Calculated properties

Nb4 Zr1 in I4/mmm / r2SCAN / ΔEf 0.06 eV atom⁻¹
Ba(N3)F in P63/mmc / PBEsol / ΔEf -1.32 eV atom⁻¹
C4 N4 Pb1 S4 Zn1 in C2 / r2SCAN / ΔEf 0.07 eV atom⁻¹
Be2 F6 Li1 Na1 in P43212 / r2SCAN / ΔEf -3.33 eV atom⁻¹
B2 F2 Nb1 Ti1 in P3m1 / r²SCAN+rVV10 / ΔEf -1.90 eV atom⁻¹
SrBe3O4 in P-62c / r²SCAN+rVV10 / ΔEf -3.03 eV atom⁻¹
orthorhombic antimony(III) oxide in Pccn / r2SCAN / ΔEf -1.40 eV atom⁻¹ [observed: formation enthalpy -709 kJ/mol, or -1.47 eV/atom (α, orthorhombic)]
AgTe3 in Im-3m / r²SCAN+rVV10 / ΔEf -0.02 eV atom⁻¹